Calculated properties

We ran LDA on YInAlGaO6 in R3 (remark: doubtful: it includes the strain energy of another functional's geometry) and found that its mixing energy relative to In2AlGaO6 and Y2AlGaO6 in the R3 structure is 19.31 meV/atom.